O interstitial in amorphous Ga-Zn-O (Ga:Zn = 2:1), charge -1, with O bonded to Ga at 2.03 Å, Zn at 2.04 Å, Zn at 2.05 Å, Zn at 2.06 Å by r2SCAN (remark: a learned potential made the glass) -> Bader charge of that O -1.06 e